Simulation summary

* NaBiGeS3 (P2_1/m): r2SCAN+rVV10 shifted to the HSE06 gap theoretical E_onset − Eg 0.29 eV, direct optical absorption onset E_onset at 10 μm⁻¹ 2.06 eV, α_direct at λ = 589 nm 11 per μm, limiting efficiency of a 0.5-micrometre-thick solar cell based on the direct absorption spectrum 20.5 %
* Ca2YGa8 (Immm): r²SCAN occupation n_4d per Y atom 1.9, DOS-weighted average of E − EF over occupied Y 4d states -2.02 eV, occupation n_4s per Ga atom 1.0, DOS-weighted average of E − EF over occupied Ga 4s states -6.95 eV, occupation n_4p per Ga atom 2.4, DOS-weighted average of E − EF over occupied Ga 4p states -3.18 eV
* Mo3FePtN (P2_13): r²SCAN Vzz(N) 0.14 ×10²¹ V/m², quadrupole asymmetry parameter for nitrogen 0.00, N quadrupolar coupling constant CQ (absolute value) 0.071 MHz, highest nuclear quadrupole resonance frequency of nitrogen 0.054 MHz
* Ba2In2As2P (C2/m): r2SCAN+rVV10 imaginary part of the interband dielectric function at 3 eV 11, imaginary part of the interband dielectric function at 5 eV 7.9
* BaHf2CuAs4 (Cmcm): r²SCAN occupation n_5p per Ba atom 6.0, DOS-weighted average of E − EF over occupied Ba 5p states -13.14 eV, occupation n_5d per Hf atom 2.8, occupation n_3d per Cu atom 9.7, DOS-weighted average of E − EF over occupied Cu 3d states -3.13 eV, occupation n_4s per As atom 1.6
* Gd2MgCrO6 (P-1), 155Gd Mössbauer spectrum: r²SCAN gadolinium isomer shift δIS (rel. to source in SmPd3 matrix) 0.56 mm/s, e²qQ for Gd -7.15 mm/s, Vzz(Gd) -16.3 ×10²¹ V/m², quadrupole asymmetry parameter for gadolinium 0.51
* CaNiRhGe2 (I-4m2): r²SCAN (ρλ)_max (worst transport axis) 14.2 ×10⁻¹⁶ Ω m², transport spin polarization Pt 15 %
* SrCa3Pd4 (P4/mmm): r²SCAN atomic volume 22.5 Å³/atom
* MnInTiTe3 (P2_1/m): r2SCAN+rVV10 theoretical bandgap energy 0.30 eV
* KPu2F8 (C2/m): r2SCAN+U magnitude of the Pu spin magnetic moment with spin-orbit coupling 3.86 Bohr magnetons, net spin magnetic moment including spin–orbit interaction 8.68 μB per formula unit
* Cu2Au3Zn4 (C2/m): r²SCAN imaginary part of the interband dielectric function at 3 eV 9.0, imaginary part of the interband dielectric function at 5 eV 5.0
* MnIr3 (Cmmm): r2SCAN with spin–orbit coupling magnetic anisotropy constant K 3.54 MJ/m³, magneto-crystalline anisotropy energy E_MCA 1.2 meV per magnetic atom